Calculated properties

CrPSe$_4$, free-standing 2D crystal
functional: MS2
ionization energy: 5.59 eV